formula & space group & functional & result \\
\hline
Sn$_{2}$InTe$_{2}$Br & P2$_{1}$/m & r2SCAN+rVV10 & enthalpy of formation -0.41 eV atom⁻¹ \\
HP3-SiS$_{2}$ & - & the study of doping limits (r2SCAN+rVV10, against HSE06's band edges) & p-type pinning energy relative to the VBM -0.25 eV \\